DFT results

According to GGA-PBE, Cs2ZrTe2S [Cmcm] has an E_f of -1.19 eV per atom.